{"compound": "Ga2O3 in the amorphous phase", "system": "O atom (bonded to 3 Ga; 2.08 Å from the defect) at an O vacancy with one H 2.1 Å away (charge -1; as H on metal; the missing O was bonded to 3 Ga; the metals nearest to the vacant site are Ga at 1.4 Å, Ga at 1.6 Å, Ga at 2.2 Å, Ga at 3.2 Å and Ga at 3.6 Å)", "method": "LAK on r2SCAN geometries", "remark": "such values missed their lab check; a learned potential made the glass; metals trap two of the electrons", "¹⁷O quadrupole coupling constant (C_Q) [MHz]": 6.09}